Simulation summary

intermetallic Ru4Rh3 in P-3m1, #164 was studied in r2SCAN meta-GGA, where its bulk modulus K equals 312 GPa. NaNd(SO4)2 in P-1, #2 was studied in HSE06 hybrid DFT (remark: 4f levels left out), where its calculated band gap equals 7.52 eV. A (1 1 2) slab of zirconium nitride (Zr5N2) in C2/c, #15 was studied in r2SCAN meta-GGA, where its r2SCAN E_ads(H2O, molecular) equals -1.10 eV. Within B3LYP, Cu7PtP8N16 in I-4 is found to have an E_f of -0.06 eV atom⁻¹. Within r2SCAN meta-GGA, InTi4N3 in P63/mmc (face: (0 0 1)) is found to have a minimum surface energy among terminations of the (001) plane of 1.05 J m-2 and an electron work function ϕ of the (001) facet in its energetically favoured termination of 3.84 eV. intermetallic Ti3Al5 in Cmmm, #65 was studied in r2SCAN meta-GGA, where its volume per atom equals 15.9 Å^3/atom. Within r2SCAN meta-GGA, a neutral Cu vacancy in LaCu4Al6 in P-6m2 is found to have a total magnetic moment difference (cell with one vacancy minus perfect cell) of 0.00 μ_B. ordered BeTe0.5Se0.5 in P-4m2, #115 was studied in HSE06 hybrid DFT, where its calculated min. direct gap equals 2.60 eV.